At the DFT (r2SCAN) level, Rh2PtInB in P4/mmm shows a volume per atom of 14.2 Å^3/atom.